Computed values

otherwise H-covered Ge(110), band of the bend of GeH bonded to three Ge (2 modes per cell) at the reacting site before the step SiH4(g) → SiH3* + H* (at two bonded surface atoms (bare Ge and bare Ge)), 1.4 nm² cell by rev-vdW-DF2 -> harmonic freq. (intensity-weighted avg.) 546 cm^-1
bare buckled-dimer Si(100)-p(2×2) surface, band of the umbrella of CH3 bonded to N (4 modes per cell) at the reacting site after the step Hf(NEtMe)4 → Hf(NEtMe)3* + NEtMe*, cell area 1.2 nm² by rev-vdW-DF2 (remark: the product may have lower forms) -> harmonic freq. (intensity-weighted avg.) 1374 cm^-1
(111)-oriented bixbyite In₂O₃ with a hydroxylated surface (bridging OH: 3.4 nm⁻²), band of the bend of OH bonded to three In (the higher in wavenumber of 2 such; one mode per cell) at the reacting site after the step O-H* + MoO2Cl2 → O-MoO2Cl* + HCl, cell area 1.8 nm² by GGA-PBEsol (remark: such values missed their lab check in r2SCAN+rVV10; noisy force constants; the product may have lower forms) -> harmonic frequency 664 cm^-1
amorphous SiO₂ with 4.1 OH/nm², band of the bend of OH bonded to Si (mixed with the Si-O stretch of OH bonded to Si; motion of the slab's own bonds; the 4th highest in wavenumber of 4 such; one mode per cell) at the reacting site before the step O-H* + SiMe2(NMe2)2 → O-SiMe(NMe2)2* + CH4, cell area 1.5 nm² by GGA-PBEsol (remark: such values missed their lab check in r2SCAN+rVV10; one small patch, and a learned potential made the glass; less sure, as it couples to atoms that were held) -> harmonic frequency 814 cm^-1
(0001)-oriented β-Si₃N₄ with 6.0 NH₂ and 6.0 NH surface species per nm², gain peak (mostly the antisymmetric N-H stretch of hydrogen-bonded NH2 bonded to Si) in the infrared difference spectrum (after less before, reacting groups only, field normal to the surface, 20 cm-1 line width) of the step Mo(CO)6 → Mo(CO)5* + CO, cell area 1.5 nm² by r²SCAN+rVV10 (remark: such values missed their lab check in r2SCAN+rVV10; the product may have lower forms) -> harmonic frequency 3613 cm^-1
alpha-aluminium oxide (#167), complex of a N substitutional on O and a C substitutional on O (NO–CO), charge -1, C1 symmetry, local vibrational mode: the only one by RPBE at r²SCAN's lattice (remark: its lab check passed, but had no case like this) -> harmonic vibrational frequency 990 cm^-1
wurtzite gallium(III) nitride (#186), N-on-Ga antisite (NGa), charge +2, Cs symmetry, local vibrational mode: the 2nd highest of 7 by HSE06 at r²SCAN's lattice -> harmonic vibrational frequency 975 cm^-1
4H-carborundum (#186), complex of an O interstitial defect and a N interstitial defect (Oᵢ–Nᵢ), 4H polytype, charge -1, Cs symmetry, local vibrational mode: the highest of 5, mainly a stretch of C-N by PBEsol at r²SCAN's lattice -> harmonic vibrational frequency 1255 cm^-1
monoclinic hafnium dioxide, complex of a N interstitial defect and a Si substitutional on Hf (Nᵢ–Si_{Hf}), charge +3, C1 symmetry, local vibrational mode: the 3rd highest of 4 by HSE06 at r²SCAN's lattice (remark: its lab check passed, but had no case like this; may lie within the host's longitudinal optical band) -> harmonic vibrational frequency 926 cm^-1
m-zirconium oxide, C interstitial defect (Cᵢ), charge +4, C1 symmetry, local vibrational mode: the 3rd highest of 4, mostly of atoms other than the defect's C by HSE06 at r²SCAN's lattice (remark: its lab check passed, but had no case like this; the structure may be metastable in r2SCAN) -> harmonic vibrational frequency 1123 cm^-1
gaseous PHBr2, name: dibromophosphine by ωB97X-D3(BJ) -> harmonic vibrational frequency of mode 1 of 6 (ascending order) 128 cm^-1, harmonic vibrational frequency of mode 2 of 6 (ascending order) 417 cm^-1, harmonic vibrational frequency of mode 3 of 6 (ascending order) 433 cm^-1, harmonic vibrational frequency of mode 4 of 6 (ascending order) 822 cm^-1, harmonic vibrational frequency of mode 5 of 6 (ascending order) 884 cm^-1, harmonic vibrational frequency of mode 6 of 6 (ascending order) 2455 cm^-1
AlN(10-10), with one NH2 on each top Al and one H on each top N, band of the bend of NH bonded to three Al (the lower in wavenumber of 2 such; one mode per cell) at the reacting site before the step N-H* + MoO2Cl2 → N-MoO2Cl* + HCl, 0.9 nm² cell by r²SCAN+rVV10 -> harmonic frequency 950 cm^-1, ω_harm (D in place of H) 752 cm^-1
gaseous MnO2, name: manganese dioxide by ωB97X-D3(BJ) -> harmonic vibrational frequency of mode 1 of 3 (ascending order) 275 cm^-1, harmonic vibrational frequency of mode 2 of 3 (ascending order) 970 cm^-1, harmonic vibrational frequency of mode 3 of 3 (ascending order) 1049 cm^-1
bare Mo(110), band of the up-and-down vibration of H bonded to three Mo (mixed with the in-plane vibration of H bonded to three Mo; one mode per cell) at the reacting site before the step Cl* + H* → HCl (earlier: HCl dissociates at a bond to H), 1.1 nm² cell by GGA-PBEsol (remark: such values missed their lab check in r2SCAN+rVV10) -> harmonic frequency 1130 cm^-1
β-gallia (#12), complex of a H interstitial defect and a Ca substitutional on Ga (Hᵢ–Ca_{Ga}), charge 0, at a 6-fold site of Ga, C1 symmetry, local vibrational mode: the highest of 3, mainly a stretch of O-H by r²SCAN (remark: rough, as the stretch pulls hard on its neighbours) -> harmonic vibrational frequency 2934 cm^-1, harmonic vibrational frequency (80-site supercell, single k-point) 2900 cm^-1, ω_harm (defect H → D) 2144 cm^-1, harmonic LVM frequency with one ¹⁶O located 1.00 Å from the defect H replaced by ¹⁸O 2924 cm^-1
rock-salt magnesia, complex of a H interstitial defect and a B substitutional on Mg (Hᵢ–B_{Mg}), charge 0, C3v symmetry, local vibrational mode: the 3rd highest of 4 by RPBE at r²SCAN's lattice (remark: its lab check passed, but had no case like this) -> harmonic vibrational frequency 850 cm^-1